DFT results

We ran HISS on interstitial oxygen near the interface between amorphous HfO2 and the underlying amorphous In2O3 (in amorphous In2O3, 6.8 Å away from interface 1, relaxed coordination 1 × In + 2 × O in charge state +2 and 4 × In in charge state -2) (remark: one site in one model; shallow levels aren't counted; includes a wider rearrangement of the stack; the defect moves or rebonds away from this site; its depth differs with its charge) and found that its stable charge state at the a-In2O3 VBM is 2 e and its thermodynamically stable charge state for EF at the a-In2O3 CBM is -2 e.